Computed values

With OFR2, we obtain for the Vac_{Zn}⁰ defect (5-fold site) in InPd₄Sr₂Zn₃ [P4̄m2, tetragonal] (30-atom cell, μ_i = μ_i(pure element)) (remark: doubtful: it includes the strain energy of another functional's geometry) a formation energy of 1.49 eV.